DFT results

| crystal | system | method | remark | result |
|---|---|---|---|---|
| CH₃ adlayer/β-Mo₂N(001) (Mo/N-terminated) | supercell area of 1.08 nm² | RPBE//rev-vdW-DF2 | not checked against measurements; the surface itself rearranges; at best metastable in rev-vdW-DF2; lies above a mixture of thinner and denser layers in rev-vdW-DF2 | average adsorption energy per adsorbate at a coverage of 12.0 nm⁻² (negative if bound) -0.57 eV |
| an adlayer of NO on Al-terminated RuAl(100) | 1.07 nm² cell | optB88-vdW//rev-vdW-DF2 | not checked against measurements; at best metastable in rev-vdW-DF2 | average adsorption energy per adsorbate at a coverage of 3.7 nm⁻² (negative if bound) -3.32 eV; average adsorption energy per adsorbate at a coverage of 7.4 nm⁻² (negative if bound) -3.16 eV; average adsorption energy per adsorbate at a coverage of 8.4 nm⁻² (negative if bound) -3.12 eV |
| CH₃ overlayer on Ti₅Si₃(0001) with both Si and Ti exposed | supercell area of 1.44 nm² | r2SCAN+rVV10//rev-vdW-DF2 | not checked against measurements; the surface itself rearranges; at best metastable in rev-vdW-DF2; run without spin, with rev-vdW-DF2's change with spin added | average adsorption energy per adsorbate at a coverage of 11.1 nm⁻² (negative if bound) -1.50 eV |
| overlayer of NO on Si-terminated C54-phase TiSi₂(111) | supercell area of 1.36 nm² | rev-vdW-DF2 | not checked against measurements; the surface itself rearranges; at best metastable in rev-vdW-DF2; a structure isn't fully relaxed | average adsorption energy per adsorbate at a coverage of 10.3 nm⁻² (negative if bound) -2.12 eV |
| surface-bound CO on the (211) facet of rhodium | supercell area of 1.07 nm² | rev-vdW-DF2 | - | average adsorption energy per adsorbate at a coverage of 0.9 nm⁻² (negative if bound) -2.17 eV; average adsorption energy per adsorbate at a coverage of 5.6 nm⁻² (negative if bound) -2.13 eV; average adsorption energy per adsorbate at a coverage of 7.5 nm⁻² (negative if bound) -2.08 eV; average adsorption energy per adsorbate at a coverage of 9.4 nm⁻² (negative if bound) -2.02 eV; average adsorption energy per adsorbate at a coverage of 11.2 nm⁻² (negative if bound) -1.93 eV; average adsorption energy per adsorbate at a coverage of 13.1 nm⁻² (negative if bound) -1.76 eV |
| surface-bound CH₂CHCHCH₂ on the (101̄5) facet of ruthenium | supercell area of 1.35 nm² | rev-vdW-DF2 | - | average adsorption energy per adsorbate at a coverage of 0.7 nm⁻² (negative if bound) -3.16 eV; average adsorption energy per adsorbate at a coverage of 1.5 nm⁻² (negative if bound) -2.99 eV; average adsorption energy per adsorbate at a coverage of 2.2 nm⁻² (negative if bound) -2.68 eV; average adsorption energy per adsorbate at a coverage of 3.0 nm⁻² (negative if bound) -2.44 eV; average adsorption energy per adsorbate at a coverage of 3.7 nm⁻² (negative if bound) -2.16 eV; average adsorption energy per adsorbate at a coverage of 4.4 nm⁻² (negative if bound) -1.75 eV |
| Ir(211) surface with adsorbed 1,3-cyclohexadiene | 1.82 nm² cell, chd: 1,3-cyclohexadiene | optB88-vdW//rev-vdW-DF2 | not checked against measurements | average adsorption energy per adsorbate at a coverage of 3.8 nm⁻² (negative if bound) -1.70 eV |
| CH₃ adsorbate layer on Si-terminated IrSi(011), indexed with b < a < c | supercell area of 1.57 nm² | rev-vdW-DF2 | not checked against measurements | average adsorption energy per adsorbate at a coverage of 0.6 nm⁻² (negative if bound) -2.70 eV; average adsorption energy per adsorbate at a coverage of 2.5 nm⁻² (negative if bound) -2.71 eV; average adsorption energy per adsorbate at a coverage of 5.1 nm⁻² (negative if bound) -2.67 eV; average adsorption energy per adsorbate at a coverage of 6.4 nm⁻² (negative if bound) -2.51 eV; average adsorption energy per adsorbate at a coverage of 7.6 nm⁻² (negative if bound) -2.38 eV; average adsorption energy per adsorbate at a coverage of 8.9 nm⁻² (negative if bound) -2.25 eV |
| CO overlayer on CoSi₂(110) with both Co and Si exposed | supercell area of 1.21 nm² | rev-vdW-DF2 | not checked against measurements; a forced packing, past saturation | average adsorption energy per adsorbate at a coverage of 11.5 nm⁻² (negative if bound) -1.08 eV |
| an adlayer of CO on Si-terminated MnP-type RhSi(011) (axes b < a < c) | 1.58 nm² cell | rev-vdW-DF2 | not checked against measurements; lies above a mixture of thinner and denser layers in rev-vdW-DF2 | average adsorption energy per adsorbate at a coverage of 7.6 nm⁻² (negative if bound) -1.04 eV |
| an adlayer of CO on Al/Ni-terminated NiAl(110) | 0.94 nm² cell | optB88-vdW//rev-vdW-DF2 | not checked against measurements | average adsorption energy per adsorbate at a coverage of 12.8 nm⁻² (negative if bound) -0.91 eV |
| an adlayer of CO on N/Ti-terminated TiN(100) | 1.07 nm² cell | optB88-vdW//rev-vdW-DF2 | not checked against measurements; the surface itself rearranges; a forced packing, past saturation | average adsorption energy per adsorbate at a coverage of 14.9 nm⁻² (negative if bound) -0.29 eV |
| surface-bound CO on the (110) facet of tungsten | supercell area of 1.14 nm² | optB88-vdW//rev-vdW-DF2 | - | average adsorption energy per adsorbate at a coverage of 0.9 nm⁻² (negative if bound) -1.95 eV; average adsorption energy per adsorbate at a coverage of 3.5 nm⁻² (negative if bound) -2.01 eV; average adsorption energy per adsorbate at a coverage of 5.3 nm⁻² (negative if bound) -1.95 eV; average adsorption energy per adsorbate at a coverage of 7.0 nm⁻² (negative if bound) -1.94 eV; average adsorption energy per adsorbate at a coverage of 8.8 nm⁻² (negative if bound) -1.92 eV; average adsorption energy per adsorbate at a coverage of 10.5 nm⁻² (negative if bound) -1.92 eV |
| an adlayer of PF3 on Si-terminated Mo5Si3(110) | 1.01 nm² cell | RPBE//rev-vdW-DF2 | not checked against measurements; at best metastable in rev-vdW-DF2; a forced packing, past saturation | average adsorption energy per adsorbate at a coverage of 6.0 nm⁻² (negative if bound) 0.57 eV |
| an adlayer of CO on N-terminated ε-TaN(10-11) | 1.12 nm² cell | optB88-vdW//rev-vdW-DF2 | not checked against measurements | average adsorption energy per adsorbate at a coverage of 0.9 nm⁻² (negative if bound) -1.94 eV; average adsorption energy per adsorbate at a coverage of 3.6 nm⁻² (negative if bound) -1.83 eV; average adsorption energy per adsorbate at a coverage of 5.4 nm⁻² (negative if bound) -1.61 eV; average adsorption energy per adsorbate at a coverage of 7.1 nm⁻² (negative if bound) -1.47 eV; average adsorption energy per adsorbate at a coverage of 8.9 nm⁻² (negative if bound) -1.32 eV; average adsorption energy per adsorbate at a coverage of 10.7 nm⁻² (negative if bound) -1.19 eV |
| surface-bound PF₃ on the (111) facet of platinum | supercell area of 1.29 nm² | r2SCAN+rVV10//rev-vdW-DF2 | - | average adsorption energy per adsorbate at a coverage of 5.4 nm⁻² (negative if bound) -2.10 eV |